gaseous HfCl2(NEt2)⁺, singlet, rearranged, cation of: dichloro(diethylamido)hafnium | ωB97X-D3(BJ) | Hf-Cl distance (min.) 2.302 Å | d(Hf–N) 1.935 Å
Th3P4-type La3Se4, r2SCAN structure | GGA-PBEsol (remark: without dispersion, so weakly bound layers or chains may lie too far apart) | Sharvin conductance per unit area through the (001) plane 0.273 ×10¹⁵ S/m² | Sharvin conductance per unit area through the (110) plane 0.284 ×10¹⁵ S/m² | Sharvin conductance per unit area through the (111) plane 0.298 ×10¹⁵ S/m²